{"formula": "aqueous [TiF5(H2O)]⁻", "case": "octahedral, singlet", "xc": "B3LYP-D4/C-PCM with no outer waters", "O–H bond length for the most positively charged H [angstrom]": 0.971, "E_ZPE [kJ mol⁻¹]": 90.8, "number of atoms coordinated to Ti": 6}